Simulation summary

Si, Te_Si–V_Si, charge +1, spin 1/2, about Cs symmetry, nucleus: Si with 4 Si at 2.36 Å, 3.81 Å from the atom with the most spin by DD-PBE0 on HSE06 geometries (remark: the isotropic part lacks core polarization) -> isotropic ²⁹Si hyperfine coupling a -22.0 MHz, axial ²⁹Si hyperfine coupling b (A∥ = a + 2b) -4.70 MHz